Computed values

When NbCu2Al (P4mm) is calculated with rSCAN, the near-Fermi-level density of states (DOS, window half-width ≈ 0.2 eV) is 0.326 states/eV per atom and the mean Fermi velocity ⟨v_F⟩ is 6.292 10⁵ m/s.
We ran rev-vdW-DF2 on Sr2Ru2NiIrAs4 (C222) ((010) plane strained biaxially by -2.4%) and found that its near-Fermi-level density of states (DOS, window half-width ≈ 0.2 eV) is 0.523 states/eV per atom, its total energy per atom referenced to zero strain is 8.825 meV atom⁻¹ and its mean in-plane stress σ_∥ (positive = tensile) is -3.295 GPa.
When Zr2MoAu (Fm-3m) (on the lattice of Ti2MoAu) is calculated with BEEF-vdW, the near-Fermi-level density of states (DOS, window half-width ≈ 0.2 eV) is 0.686 states/eV per atom and the mean Fermi velocity ⟨v_F⟩ is 4.581 10⁵ m/s.
We ran vdW-DF-cx on CaAg2La (Fm-3m) (at the lattice parameters of CaMg2La) and found that its near-Fermi-level density of states (DOS, window half-width ≈ 0.2 eV) is 0.877 states/eV per atom and its mean Fermi velocity ⟨v_F⟩ is 3.984 10⁵ m/s.
We ran OFR2 on Pt3PdSi2 (C222) and found that its near-Fermi-level density of states (DOS, window half-width ≈ 0.2 eV) is 0.297 states/eV per atom.
When Hf2NbSb (P4/mmm) is calculated with HISS, the near-Fermi-level density of states (DOS, window half-width ≈ 0.2 eV) is 0.472 states/eV per atom and the mean Fermi velocity ⟨v_F⟩ is 5.221 10⁵ m/s.
We ran LDA on CrB-type ScSi (Cmcm) and found that its near-Fermi-level density of states (DOS, window half-width ≈ 0.2 eV) is 0.522 states/eV per atom and its mean Fermi velocity ⟨v_F⟩ is 4.247 10⁵ m/s.
We ran LDA on BaZn3Al4 (P4/mmm) (on the lattice of CaZn3Al4) and found that its near-Fermi-level density of states (DOS, window half-width ≈ 0.2 eV) is 0.302 states/eV per atom.
We ran LAK on Co2AlSi (P4/mmm) and found that its near-Fermi-level density of states (DOS, window half-width ≈ 0.2 eV) is 0.249 states/eV per atom, its mean Fermi velocity ⟨v_F⟩ is 6.723 10⁵ m/s, its DOS spin polarization near E_F is 47.94 % and its maximum local spin moment is 0.779 μ_B.
We ran GGA-PBEsol on L11 PtCu ((11-20) plane strained biaxially by +3%) and found that its near-Fermi-level density of states (DOS, window half-width ≈ 0.2 eV) is 0.444 states/eV per atom, its mean Fermi velocity ⟨v_F⟩ is 7.343 10⁵ m/s, its total energy per atom referenced to zero strain is 28.55 meV atom⁻¹ and its mean in-plane stress σ_∥ (positive = tensile) is 10.90 GPa.
We ran GGA-PBEsol on Hf2Zr2CN3 (Pmm2) and found that its near-Fermi-level density of states (DOS, window half-width ≈ 0.2 eV) is 0.301 states/eV per atom, its arithmetic mean of the Voigt and Reuss shear moduli is 176.6 GPa, its VRH Young's modulus is 434.3 GPa, its isotropic Poisson ratio (VRH) is 0.230, its longitudinal sound velocity v_l (polycrystalline) is 6.950 km s⁻¹ and its transverse acoustic velocity v_T in polycrystalline form is 4.117 km s⁻¹.
We ran GGA-PBEsol on CuRhPt2Al4 (P4mm) and found that its near-Fermi-level density of states (DOS, window half-width ≈ 0.2 eV) is 0.355 states/eV per atom, its elastic stiffness c11 is 187.2 GPa, its elastic stiffness c12 is 199.4 GPa, its elastic stiffness c13 is 154.5 GPa, its elastic stiffness c33 is 253.8 GPa and its elastic stiffness c44 is 96.79 GPa.